Calculated properties

## O_i near the a-Al2O3/a-InGaZnO4 interface, in a-InGaZnO4, 3.0 Å from interface 2, bonded to 1 In, 1 O and 1 Zn for q = 0, to 1 Al, 2 In and 1 Zn for q = -2
HISS results
remark: one site in one model; shallow levels aren't counted; includes a wider rearrangement of the stack; its depth differs with its charge
thermodynamically stable charge state with E_F at the valence band maximum of amorphous InGaZnO4: 0.00 e
q at E_F = E_CBM of amorphous InGaZnO4: -2 e

## O_i near the a-SiO2/a-InGaZnO4 interface, 1.2 Å into the amorphous InGaZnO4 from interface 1, bonded to 1 In + 1 O at charge +2, bonded to 2 Ga + 1 In at charge -2
HSE06 results
remark: one site in one model; shallow levels aren't counted; includes a wider rearrangement of the stack; the defect moves or rebonds away from this site
thermodynamically stable charge state with E_F at the valence band maximum of amorphous InGaZnO4: 2 e
q at E_F = E_CBM of amorphous InGaZnO4: -2 e